| compound | space group | case | method | remark | WF [eV] |
|---|---|---|---|---|---|
| Ga2PtHf2 | C2/m | (100) surface plane, 9.0 Å film | WC | - | 4.3 |
| ZnRh5 | - | film, in (101) orientation,, about 10 Å thick ({331} on the underlying cubic axes), with Pt for the outermost Rh | HSE06 | - | 4.9 |
| Bi3Ba | Pm-3m | (111) surface plane, 11.7 Å film | rev-vdW-DF2 | - | 3.4 |
| ScHf4N4 | I4/m | (001) surface, 4.5 Å film | GGA-PBEsol | - | 2.6 |
| SnNb | Cmcm | (001) surface plane, 17.7 Å film | r2SCAN+D3(BJ) | - | 3.8 |
| Pt2La3Ca | Pmc21 | (110) surface plane, 8.6 Å film | HSE06 | - | 2.6 |
| ZnRuZr2 | P4/mmm | (110) surface plane, 4.6 Å film | HISS | - | 4.0 |
| SnInPt4Ba2 | P-3m1 | (10-10) surface plane, 12.0 Å film | r2SCAN+SOC | - | 3.5 |
| RuNi2Cu2 | R-3m | (10-11) surface, 8.8 Å film | LDA | - | 5.0 |
| Al4PtCa | Cmcm | (110) surface plane, 4.0 Å film | HSE06 | - | 3.8 |
| ordered In0.5Ga0.5As | Amm2 | (010) surface plane, 8.2 Å film | GGA-PBEsol | - | 4.5 |
| TiZr2Se6 | - | neutral v(Se) defect in a sheet, 36-atom cell | HISS | doubtful: this k-mesh is coarse for a metal | 5.0 |
| GaNi2P | - | film, in (010) orientation,, about 8 Å thick (on the ordered crystal's own axes) | LDA | - | 5.0 |
| Mo2CoNiSi2 | R3m | (11-20) surface, 7.7 Å film | HSE12s | - | 4.5 |
| HfTiPd4Al2 | P-6m2 | (11-20) surface, 4.2 Å film | HISS | - | 4.5 |
| AuPdV | I4mm | (110) surface plane, 7.8 Å film | GGA-PBEsol | - | 4.7 |
| GaPdRh | I4mm | (100) surface plane, 11.6 Å film | GGA-PBEsol | - | 4.5 |
| NbTa2TiC4 | P4/mmm | (110) surface plane, 11.0 Å film | GGA-PBEsol | - | 3.7 |
| Sn4CuCo | R-3m | (11-20) surface plane, 4.4 Å film | GGA-PBEsol | - | 4.4 |
| Ni3Cu2Ge2 | R-3m | (10-11) surface plane, 10.1 Å film | HSE12s | - | 4.7 |
| RhZrMg2 | I4/mmm | (100) surface plane, 8.6 Å film | HSE06 | - | 3.7 |
| WSi2C3 | - | film, in (010) orientation,, about 14 Å thick (on the ordered crystal's own axes), with Sn for the outermost C | optB86b-vdW | - | 4.1 |
| YSrSe2F | P4/nmm | (100) surface plane, 10.1 Å film | GGA-PBEsol | - | 4.3 |
| Hf2AlB6 | P6/mmm | (10-10) surface, 9.2 Å film | optB88-vdW | - | 4.6 |
| K2IrCl2Br4 | C2/m | (110) surface, 11.5 Å film | WC | - | 5.9 |
| PdIrHfSc | F-43m | (110) surface plane, 6.9 Å film | MVS | - | 4.0 |
| Zn3RhCa2 | - | film, in (10-10) orientation,, about 9 Å thick (on the ordered crystal's own axes), with Sr for the outermost Ca | optB88-vdW | - | 2.4 |
| NbTe2 | P63/mmc | sheet, 1 layer | rVV10 | - | 4.8 |
| AuLa2Ge | Fm-3m | (110) surface plane, 7.9 Å film | r²SCAN | - | 3.1 |
| TmS | Fm-3m | (001) surface, 5.5 Å film | PBEsol+SOC | - | 2.4 |
| Cu3CoSc4 | P4/mmm | (110) surface plane, 6.7 Å film | GGA-PBEsol | - | 3.6 |
| CaAu2GaAl | P4/nmm | (100) surface, 4.3 Å film | r2SCAN+SOC | - | 3.8 |